- reaction Al(N(CH3)2)2(CH3O)* → Al(N(CH3)2)2* + CH3O* on Al-terminated D023-ZrAl3(110): RPBE//rev-vdW-DF2 forward activation barrier from the adsorbed reactant 0.63 eV, E_TS − E(gas-phase reactant) -1.14 eV
- wurtzite cadmium sulfide, Au at the Cd position: r2SCAN+rVV10 number of unpaired electrons in the 0 charge state 1, number of unpaired electrons in the -1 charge state 0.0
- wurtzite gallium nitride (P6_3mc, No. 186), B at the Ga position paired with B at the Ga position, charge +1, C1 symmetry, local vibrational mode: the 8th highest of 13 found about its light atoms, in a phonon gap: r2SCAN (remark: its lab check passed, but had no case like this; further local modes may be missing) ω_harm 450 cm-1, harmonic vibrational wavenumber after ¹¹B → ¹⁰B substitution at both B sites of the defect 454 cm-1
- stepped Rh(211) with one Rh atom at a depth of 4.5 Å replaced by Pd: rev-vdW-DF2 Pd height above the topmost atoms of the clean surface -4.54 Å, off-center displacement of Pd 0.01 Å, minimum Pd–Rh interatomic distance 2.69 Å, Bader charge on Pd -0.09 e, maximum displacement of the host atoms 0.03 Å
- amorphous oxide of In and Ga in the atomic ratio 1:5, Ga atom (bonded to 4 O; 3.68 Å from the defect) at an O vacancy (charge 0; the missing O was bonded to 3 Ga; nearest metals Ga at 1.5 Å, Ga at 1.5 Å, Ga at 3.4 Å, Ga at 3.7 Å and Ga at 3.7 Å): LAK on r2SCAN geometries (remark: such values missed their lab check; a learned potential made the glass; includes a lasting rearrangement of the glass) ⁷¹Ga quadrupolar coupling constant C_Q 30.6 MHz
- hydroxylated α-cristobalite SiO2(101) (single silanols, 4.9 OH/nm²), reaction O-W(NtBu)2(NMe2)* + H2S → O-W(NtBu)2(SH)* + HNMe2 (co-reactant's ligand exchange; following O-H* + W(NtBu)2(NMe2)2 → O-W(NtBu)2(NMe2)* + HNMe2; the grafted W is bonded to one O of the surface), periodic cell with a 1.63 nm² cross section: HSE06-D3(BJ)//r2SCAN+rVV10 calculated HOMO–LUMO gap of the thin slab before reaction (including surface states) 5.08 eV, vacuum-referenced highest occupied level of the unreacted slab -6.15 eV, lowest unoccupied eigenvalue of the slab prior to the step (E_vac = 0) -1.07 eV, calculated thin-slab band gap with surface states for the activated complex 3.98 eV, calculated thin-slab band gap with surface states for the product surface after any gaseous product has desorbed 4.75 eV, E_HOMO (slab, vs. vacuum, after reaction, any gas product removed) -6.80 eV
- amorphous In-Ga oxide (In:Ga = 3:1), In atom (bonded to 4 O; to 5 O without the defect; 4.00 Å from the defect) at interstitial H (charge -1; as a hydroxyl; nearest metals In at 2.6 Å, In at 2.6 Å, In at 2.9 Å, In at 3.2 Å and In at 3.5 Å): LAK on r2SCAN geometries (remark: such values missed their lab check, which had only other elements; a learned potential made the glass; metals trap two of the electrons, and in HSE06 such forms are almost never as stable as charge +1; the sign means little, as η is near 1) ¹¹⁵In C_Q 280 MHz
- wurtzite zinc oxide (P6_3mc, No. 186), N at the O position paired with F at the O position, defect charge +1, Cs point symmetry: HSE06 at r2SCAN's lattice average distance between the defect N atom and 2 neighboring Zn atoms 1.924 Å, average distance between the defect F atom and 3 neighboring Zn atoms 2.148 Å
- monoclinic zirconia (P2_1/c, No. 14), Ga at the Zr position paired with Cl at the O position, lowest formation energy configuration for each q: r2SCAN (remark: not checked against measurements) V_rel (q = -2, E_F = VBM) 9.7 Å^3, charge-state -2 relaxation volume, Fermi level pinned to the conduction band edge 9.4 Å^3, linear strain dependence of the formation energy under in-plane biaxial tension on (001), defect charge -2, Fermi level pinned at the valence band edge -145 meV/%, strain derivative of the defect formation energy under uniaxial tension along [100], charge state -2, Fermi level at the VBM -68 meV/%
- gaseous InHI2, name: hydridodiiodoindium: binary-encounter-Bethe (BEB) theory on G0W0 levels//ωB97X-D3(BJ) (remark: not checked against measurements) electron energy at the ionization cross section maximum 56 eV
- amorphous WO3 network, one N2 molecule, at the transition state in the bottleneck of one simulation cell, centered 3.34 Å from the nearest atom of the unperturbed glass, shortest contact N···O 3.12 Å: r2SCAN+rVV10 (remark: a learned potential made the glass; its cells are open ones, with large voids; the gas only turns or shifts at the saddle; the barrier is only a lower bound for its path; a lower path may be missing) net charge of the molecule from Bader analysis 0.00 e, molecular bond length 1.112 Å, largest shift in position of a host atom 0.03 Å, strain energy E_strain of the host glass 0.00 eV
- O/Ru(0001) at θ = 1/4 ML, hcp hollow sites, (2×2), gain peak (mostly the antisymmetric deformation of CH3 bonded to Si) in the infrared difference spectrum (after less before, reacting groups only, field normal to the surface, 20 cm-1 line width) of the step SiMe3(NMe2) → SiMe3* + NMe2*, lateral cell size 1.0 nm²: r2SCAN+rVV10 (remark: not checked against measurements; the product may have lower forms) infrared intensity per cell of a single line as high as the gain peak 5.5 km/mol